Computed values

Q: What does r2SCAN+rVV10 give for polar orthorhombic ZrO2 (space group Pca2₁) (epitaxially strained to the (011) plane of the polar phase at +2% biaxial strain, in its own lowest-energy orientation)?
A: The average effective coordination number of Zr is 6.6, the mean bond distance of Zr to its bonded neighbours is 2.154 angstrom, the average effective coordination number of O is 3.3 and the mean bond distance of O to its bonded neighbours is 2.154 angstrom.